Simulation summary

AlN, (10-10) surface plane, 10.8 Å thick layer | SCAN | electron affinity: 2.77 eV [observed: AlN (wurtzite, P63mc): electron affinity = 1.9 eV (298 K)]
Hf2N3Nb (Immm) | PBEsol | density of states within about 0.4 eV of the Fermi level: 0.319 states/eV per atom
GeSe, point defect Cl_Se in a sheet, in-plane εxx = εyy = -1%, 1/16 substitution | PBE | lattice constant a: 3.625 Å | height between the outermost atoms: 2.030 Å | mean distance from the doped site to its 3 nearest neighbours: 2.681 Å | change in area per atom: 0.000 %
NbW4 (Fmmm), (010) surface, 9.0 Å film | PBE | density of states within about 0.2 eV of the Fermi level: 0.696 states/eV per atom
LuOF (R-3m), (0001) surface, 12.4 Å film | r2SCAN | ionization potential: 6.76 eV
MgTe4Zn3 (Pmm2), point defect Sb_Zn (site 2 of 2), substitution level 1/12 | MACE-MPA-0 (machine-learned potential) | substitution energy: 2.13 eV
ScAl3N4 (P3m1) | r2SCAN+rVV10 | theoretical smallest direct gap: 3.355 eV
CuCrS2 (R3m), (11-20) surface, 3.5 Å film | PBE | work function: 4.85 eV
AlCo2Fe (Fm-3m), point defect Ga_Fe, substitution level 1/8 | PBE | density of states within about 0.4 eV of the Fermi level: 0.424 states/eV per atom | net spin moment of the cell: 35 μB | largest spin moment on one atom: 2.744 μB
SeZn, (110)-oriented film, t ≈ 8 Å, outermost Se atoms replaced with Te | RPBE | electron affinity: 2.97 eV
rock salt BaSe (Fm-3m), (1 1 0) surface plane, 9.3 Å thick layer | SCAN (remark: doubtful: it includes the strain energy of another functional's geometry) | surface energy: 0.67 J/m²
AsGa, neutral point defect V_As, Ga-rich environment, 32 atoms per supercell | r2SCAN (remark: doubtful) | formation energy: 3.01 eV
InS2Ta (P-6m2) | PBEsol | lattice constant a: 3.276 Å | lattice constant c: 8.721 Å | density: 7.374 g/cm³ | mean distance to the nearest neighbour: 2.538 Å | shortest distance between two atoms: 2.449 Å
BrPZn2 (P3m1) | PBEsol+D3(BJ) | bulk modulus: 47 GPa
cubic diamond (C), (1 1 0) surface plane, 5.0 Å slab, dangling bonds saturated with H | PBEsol | electron affinity: 1.14 eV
Ta2NbIr (Fm-3m), (110) surface, 6.8 Å film | r2SCAN | work function: 4.57 eV
Al2BInSb4 (R3m), (11-20) surface plane, 6.3 Å thick layer | PBE (remark: doubtful: it includes the strain energy of another functional's geometry) | surface energy: 0.29 J/m²
BrC2IY2, point defect S_Br in a sheet, substitution level 1/4 | LDA | lattice constant a: 3.769 Å | lattice constant b: 6.889 Å | height between the outermost atoms: 6.749 Å | mean distance from the doped site to its 3 nearest neighbours: 2.618 Å | change in area per atom: 0.101 %
Al12NbTa2Ti (Pmmm), neutral point defect V_Al (site 1 of 6), 32-atom host supercell | AM05 | density of states within about 0.4 eV of the Fermi level: 0.366 states/eV per atom
Cd5S3SeTe (R3m), (11-20) surface, 8.5 Å film | PET-OMat-S (machine-learned potential) | surface energy: 0.24 J/m²
HfO8TiZr2 (Pm), point defect Bi_Ti, substitution level 1/4 | PBE | lattice constant a: 5.578 Å | lattice constant b: 3.436 Å | lattice constant c: 6.577 Å | mean distance from the doped site to its 7 nearest neighbours: 2.333 Å | change in volume per atom: 3.818 %
AlAsGaSb (Cm) | HSE06@PBE | theoretical band gap: 0.96 eV
Pb6SSe5 (P2/m), point defect In_Pb (site 2 of 4), doped with 16.7% indium | PBE | lattice constant a: 7.540 Å | lattice constant b: 4.324 Å | lattice constant c: 10.64 Å | mean distance from the doped site to its 6 nearest neighbours: 3.015 Å | change in volume per atom: -2.242 %
MgZnO2 (Cmmm), (010) surface, 7.9 Å film | rigid-ion Morse (force field) | surface energy: 2.91 J/m²
Co3NiSi8 (I4/mmm), Fe substituting for Ni, 1 in 4 | r2SCAN | substitution energy: 1.16 eV
WC-type CrC (P-6m2), (11-20) surface, 5.3 Å film | PBEsol (remark: doubtful) | density of states within about 0.2 eV of the Fermi level: 0.729 states/eV per atom
HfN2V (P-6m2), (11-20) surface plane, 7.1 Å thick layer | PBEsol | mean distance to the nearest neighbour: 1.992 Å | distance between the film's outermost nuclei: 5.603 Å | shortest distance between two atoms: 1.956 Å
BiInS3 (P2_1/m), (0 1 0) surface plane, 3.9 Å thick layer | optB88-vdW | electron affinity: 3.86 eV
L12 Pd3Sn (Pm-3m), (111) surface, 13.8 Å film | SCAN | theoretical band gap: 0.00 eV
Ba2NaO6Os (Fm-3m), point defect Rb_Ba, substitution level 1/8 | PBE (remark: doubtful) | density of states within about 0.4 eV of the Fermi level: 0.343 states/eV per atom | net spin moment of the cell: 0.000 μB
B20 AlPt, (0 0 1) surface plane, 7.4 Å thick layer | PBE | mean distance to the nearest neighbour: 2.545 Å | distance between the film's outermost nuclei: 5.600 Å | shortest distance between two atoms: 2.513 Å
Al2O3 (R3m), (11-20) surface plane, 4.5 Å thick layer | r2SCAN | mean distance to the nearest neighbour: 1.762 Å | distance between the film's outermost nuclei: 4.155 Å | shortest distance between two atoms: 1.708 Å